optB86b-vdW run on trigonal Co2Ag2AlAs (No. 156) finished: E_f = 0.06 eV per atom
DFT (PBEsol) run on BaSiO3 (Amm2), -2% biaxial strain in the (001) plane finished: average in-plane stress (σxx + σyy)/2 (tensile > 0) = -5.421 GPa
EAM (force field) run on hexagonal titanium aluminide (No. 187), +2% biaxial strain in the (0001) plane finished: strain energy = 7.572 meV/atom, average in-plane stress (σxx + σyy)/2 (tensile > 0) = 3.504 GPa
WC run on cubic AlGa3P4 (No. 215), +2.4% biaxial strain in the (001) plane finished: harmonic average of the effective mass of holes over crystal directions = 0.227 m₀
DFT (PBEsol) run on orthorhombic SiGeO4 (No. 65), -1.5% biaxial strain in the (001) plane finished: low-frequency dielectric constant = 11.5
rev-vdW-DF2 run on t-hafnium oxide, +4.5% biaxial strain in the (001) plane, other dimensions held finished: strain energy = 79.47 meV/atom, average in-plane stress (σxx + σyy)/2 (tensile > 0) = 23.70 GPa
PET-OMat-S+D3(BJ) (machine-learned potential) run on Fe2SSe, two-dimensional (2D) nanosheet, +3% uniaxial strain along a shortest lattice vector, other dimensions held finished: strain energy = 5.421 meV/atom, uniaxial stress (tension positive) = 1.813 N/m
PET-OMat-S (machine-learned potential) run on hexagonal KPb2SbF2 (No. 187), at 2 GPa finished: volume per atom = 25.1 Å^3/atom